## monoclinic Li4MgRhO6 (space group C2)
DFT-r2SCAN results
formation enthalpy: -1.8 eV per atom